Calculated properties

ethyl mercaptan adsorbed on a bare Cu<sub>2</sub>O(111) surface, undissociated, 0.81 molecules/nm²
functional: ωB97M-V//r2SCAN+rVV10
remark: not checked against measurements; distant slab atoms move, so it may depend on the cell's size; the surface is metastable, as it has a lower form
adsorption energy (negative if bound): -1.71 eV

Co(CO)<sub>3</sub>(NO) adsorbed on hydroxylated anatase TiO<sub>2</sub>(001) with 4.7 × 10¹⁴ terminal OH per cm², undissociated, 0.78 molecules/nm²
functional: rev-vdW-DF2//r2SCAN+rVV10
remark: not checked against measurements; the real surface's reconstruction is left out
adsorption energy (negative if bound): -0.44 eV

PH<sub>3</sub>/Rh(111)
functional: optB88-vdW//rev-vdW-DF2
remark: the same calculation in rev-vdW-DF2 missed its lab check
adsorption energy (negative if bound): -1.70 eV

BuSH adsorbed on β-Si3N4(0001) with 6.0 NH2 and 6.0 NH per nm², undissociated, 0.67 molecules/nm²
functional: rev-vdW-DF2//r2SCAN+rVV10
remark: not checked against measurements
adsorption energy (negative if bound): -0.46 eV

SiMe3(OMe) adsorbed on α-cristobalite SiO2(101) with 4.9 single silanols per nm², undissociated, 0.61 molecules/nm²
functional: RPA@PBEsol//r2SCAN+rVV10
remark: not checked against measurements
adsorption energy (negative if bound): -0.67 eV

hexafluoroacetylacetone (enol) adsorbed on fluorinated monoclinic HfO2(-111), with 18.3 F per nm², undissociated, 0.76 molecules/nm²
functional: r2SCAN+rVV10
remark: not checked against measurements; the surface is metastable, as it has a lower form; a bond of the surface opens
adsorption energy (negative if bound): -0.98 eV

Si(OEt)4 adsorbed on fluorinated α-Al2O3(0001), with 15.3 bridging F per nm², undissociated, 0.73 molecules/nm²
functional: rev-vdW-DF2//r2SCAN+rVV10
remark: not checked against measurements
adsorption energy (negative if bound): -0.58 eV

InMe3 adsorbed on bare TiN(100), coverage 0.86 per nm², intact
functional: RPA@PBEsol//r2SCAN+rVV10
remark: not checked against measurements
adsorption energy (negative if bound): -1.19 eV

SiMe3(NEt2) adsorbed on Si0.5Ge0.5(100)-(2×1), with one H on each dimer atom, coverage 0.82 per nm², intact
functional: ωB97M-V//r2SCAN+rVV10
remark: not checked against measurements; one random arrangement of the alloy
adsorption energy (negative if bound): -0.70 eV

H2S adsorbed on Ge(100)-(2×1), with one SH and one H on each dimer, and every SH on the same side of the row, coverage 0.78 per nm², intact
functional: RPBE-D3//r2SCAN+rVV10
remark: not checked against measurements
adsorption energy (negative if bound): -0.28 eV

SiH2(NEt2)2 adsorbed on bare Si(100), with buckled dimers (p(2×2)), coverage 0.42 per nm², intact
functional: rev-vdW-DF2//r2SCAN+rVV10
remark: the same calculation in r2SCAN+rVV10 missed its lab check; partly dissociated, with a bond stretched by over 18%; at best metastable, as a reacted form is lower in r2SCAN+rVV10
adsorption energy (negative if bound): -2.43 eV

SiCl4 adsorbed on bare zinc-blende ZnS(110), undissociated, 0.82 molecules/nm²
functional: r2SCAN+rVV10
remark: this method missed its lab check; at best metastable, as a reacted form is lower in r2SCAN+rVV10
adsorption energy (negative if bound): -0.56 eV

B<sub>2</sub>H<sub>6</sub> on the bare (111) surface of bixbyite In<sub>2</sub>O<sub>3</sub>, undissociated, 0.56 molecules/nm²
functional: r2SCAN+rVV10 in VASP
remark: not checked against measurements; at best metastable, as a reacted form is lower in r2SCAN+rVV10
adsorption energy (negative if bound): -0.60 eV

Ru(dmpd)2 adsorbed on Ru(0001), dmpd: 2,4-dimethylpentadienyl
functional: RPBE//rev-vdW-DF2
remark: the same calculation in rev-vdW-DF2 missed its lab check
adsorption energy (negative if bound): 0.91 eV
formation energy (against Ru(s), CH4(g) and H2(g)): 17.15 eV

SiH<sub>3</sub>CH<sub>2</sub>CHCH<sub>2</sub> adsorbate on CoSi<sub>2</sub>(111), Si-terminated
functional: RPBE//rev-vdW-DF2
remark: the same calculation in rev-vdW-DF2 missed its lab check
adsorption energy (negative if bound): 0.24 eV
formation energy (against CH4(g), SiH4(g) and H2(g)): 3.61 eV

CH<sub>2</sub>CHCCH/Mo(111)
functional: optB88-vdW//rev-vdW-DF2
remark: the same calculation in rev-vdW-DF2 missed its lab check
adsorption energy (negative if bound): -3.80 eV
formation energy (against CH4(g) and H2(g)): 2.99 eV

CH<sub>3</sub>CH(CH<sub>3</sub>)CH<sub>3</sub> on Mo/N-terminated β-Mo<sub>2</sub>N(001)
functional: r2SCAN+rVV10//rev-vdW-DF2
remark: the same calculation in rev-vdW-DF2 missed its lab check
adsorption energy (negative if bound): -0.67 eV
formation energy (against CH4(g) and H2(g)): 1.49 eV

atomic Cl adsorbed on the clean ZrN(100) surface, 0.73 adsorbates per nm²
functional: vdW-DF2
remark: the same calculation in r2SCAN+rVV10 missed its lab check
adsorption energy (negative if bound): -4.52 eV
adsorption energy (against half a free Cl2 molecule): -3.38 eV

adsorbed atomic Cl on Al-terminated Al<sub>3</sub>Ta(110)
functional: optB88-vdW//rev-vdW-DF2
remark: the same calculation in rev-vdW-DF2 missed its lab check
adsorption energy (negative if bound): -3.90 eV
formation energy (against HCl(g) and H2(g)): -1.69 eV

TMSCl adsorbed on the clean Ir(111) surface, undissociated, 0.98 molecules/nm²
functional: vdW-DF2
remark: the same calculation in r2SCAN+rVV10 missed its lab check; at best metastable, as a reacted form is lower in r2SCAN+rVV10
adsorption energy (negative if bound): -0.46 eV

Al(acac)(CH<sub>3</sub>)<sub>2</sub> adsorbed on Al/Rh-terminated RhAl(110), acac: acetylacetonate
functional: rev-vdW-DF2
remark: this method missed its lab check
adsorption energy (negative if bound): -1.53 eV
formation energy (against Al(s), CH4(g), H2O(g) and H2(g)): 3.14 eV

PhSH adsorbed on bare RuO2(110), coverage 0.85 per nm², intact
functional: r2SCAN+rVV10
remark: this method missed its lab check; the slab's magnetism is unchecked; the slab's magnetism is probably much exaggerated; at best metastable, as a reacted form is lower in r2SCAN+rVV10
adsorption energy (negative if bound): -2.28 eV

CH<sub>3</sub>CHCH<sub>2</sub> adsorption on Ru/Si-terminated CsCl-type RuSi(110)
functional: r2SCAN+rVV10//rev-vdW-DF2
remark: the same calculation in rev-vdW-DF2 missed its lab check
adsorption energy (negative if bound): -1.03 eV
formation energy (against CH4(g) and H2(g)): 2.14 eV

SiBr<sub>3</sub>Cl on Si-terminated tetragonal MoSi<sub>2</sub>(112)
functional: r2SCAN+rVV10//rev-vdW-DF2
remark: the same calculation in rev-vdW-DF2 missed its lab check
adsorption energy (negative if bound): -0.55 eV
formation energy (against HCl(g), SiH4(g), HBr(g) and H2(g)): -3.72 eV